Simulation summary

| Compound | Symmetry | System | Theory | Result |
|---|---|---|---|---|
| tetragonal BaCu2O2 | I41/amd, no. 141 | - | r2SCAN+rVV10 | energy of formation -1.52 eV per atom |
| tetragonal HfFe2Si2 | I4/mmm, no. 139 | nonmagnetic calculation | r²SCAN | energy of formation -0.44 eV per atom |
| tetragonal Na5Ir8B8 | I4/mmm, no. 139 | - | r2SCAN+rVV10 | energy of formation -0.23 eV per atom |
| tetragonal TiV2Tc2 (112) surface | I4/mmm, no. 139 | - | r²SCAN | surface energy 3.10 J/m² |